## zincblende GaP (#216), P monovacancy (V_P), lowest-energy configuration for each charge state
DFT (r2SCAN) results
remark: one charge would lose its carrier to a band; not checked against measurements
transition level (3+/+) above Ev: -0.13 eV
dε(+3/+1)/dP, referenced to the VBM: -87 meV/GPa
pressure coefficient of the depth of the (+3/+1) charge transition level below the conduction band edge: 68 meV/GPa

## beta-Si₃N₄, antisite N on the Si sublattice (N_Si), total magnetic moment 0 μB for q = +1 and 1 μB for q = 0
DFT (r2SCAN) results
remark: this method missed its lab check
donor level (+/0) above Ev: 0.43 eV
donor level (+/0) below Ec: 4.56 eV

## interstitial Se inside the layer in free-standing monolayer 2H-MoSe2
dielectric-dependent range-separated hybrid r2SCAN results
remark: the same atoms are lower as another defect; such values missed their lab check
acceptor level (0/-) above Ev: 2.04 eV
acceptor level (0/-) below Ec: 0.40 eV
(0/-1) charge transition level relative to the vacuum level: -3.95 eV

## ZnInGaO₄ (#160), Be substituting for In (Be_In)
r2SCAN with HSE06 band edges + a polaron self-interaction correction results
remark: a charge may not be stable; the host's gap may be too narrow; the carriers probably lie mostly on the host's atoms; this method missed its lab check
donor level (+/0) above Ev: 0.88 eV
donor level (+/0) below Ec: 2.14 eV
acceptor level (0/-) above Ev: 0.90 eV
acceptor level (0/-) below Ec: 2.13 eV

## α-Al2O3 (R-3c), Se on O's site, net spin 1 μB at charge +5 and 0 μB at charge +4
hybrid DFT (HSE06) results
remark: it has rearranged away from the named sites; an unsure charge correction
transition level (5+/4+) above Ev: 1.08 eV
transition level (5+/4+) below Ec: 7.04 eV

## an adatom of W on free-standing monolayer WSi2N4
rev-vdW-DF2 results
remark: such values missed their lab check
donor level (+/0) above Ev: 0.73 eV
donor level (+/0) below Ec: 1.35 eV
(+1/0) charge transition level relative to the vacuum level: -4.62 eV
acceptor level (0/-) above Ev: 1.46 eV
acceptor level (0/-) below Ec: 0.61 eV
(0/-1) charge transition level relative to the vacuum level: -3.88 eV

## Br on Se's site in free-standing monolayer InSe
r2SCAN+rVV10 results
remark: a shallow level, mostly set by the cell's size; depends on the cell's size; such values missed their lab check
donor level (+/0) above Ev: 1.69 eV
donor level (+/0) below Ec: 0.38 eV
(+1/0) charge transition level relative to the vacuum level: -4.58 eV

## InAl₇N₈ (#8), Bi substituting for In (Bi_In), alloy with an ordered atomic arrangement
hybrid DFT (HSE06) results
remark: spin-orbit coupling matters here, and is left out; the host's gap may be too narrow
double donor level (2+/+) above Ev: 2.00 eV
double donor level (2+/+) below Ec: 2.55 eV
donor level (+/0) above Ev: 2.69 eV
donor level (+/0) below Ec: 1.86 eV

## a vacancy of S beside a vacancy of S across the layer in free-standing monolayer SnS (puckered)
dielectric-dependent range-separated hybrid r2SCAN results
remark: such values missed their lab check
donor level (+/0) above Ev: 1.24 eV
donor level (+/0) below Ec: 1.84 eV
(+1/0) charge transition level relative to the vacuum level: -4.43 eV
acceptor level (0/-) above Ev: 1.93 eV
acceptor level (0/-) below Ec: 1.16 eV
(0/-1) charge transition level relative to the vacuum level: -3.75 eV

## YAG (Y₃Al₅O₁₂), Hf substituting for Y (Hf_Y)
DD-RSH-CAM results
remark: spin-orbit coupling matters here, and is left out; less sure for a partly filled d or f shell; a lower state may be missing; the host's gap may be too wide; this method missed its lab check
donor level (+/0) above Ev: 6.68 eV
donor level (+/0) below Ec: 1.41 eV

## monoclinic ZrO2 (P21/c), Hg on Zr's site, net spin 0 μB at charge +2 and 1 μB at charge +1
DD-r2SCAN results
remark: the host itself traps this carrier about as well
double donor level (2+/+) above Ev: 0.90 eV
double donor level (2+/+) below Ec: 5.11 eV

## hexagonal La₂O₃ (#164), Cr substituting for La (Cr_La)
G0W0@r2SCAN + r2SCAN relaxation energies results
remark: less sure for a partly filled d or f shell; r2SCAN misplaces the host's 4f levels; the host's gap may be too narrow; not converged with the cell's size; not checked against measurements
triple donor level (3+/2+) above Ev: 1.22 eV